Simulation summary

Within r2SCAN+SOC, Ba12AlZn2 (I4/m) (remark: doubtful: it includes the strain energy of another functional's geometry) is found to have an energy of mixing from Ba4Al and Ba4Zn in the I4/m structure of -2.031 meV/atom.
Ba12Al2Zn (I4/m) was studied in r2SCAN+SOC (remark: doubtful: it includes the strain energy of another functional's geometry), where its energy of mixing from Ba4Al and Ba4Zn in the I4/m structure equals -2.866 meV/atom.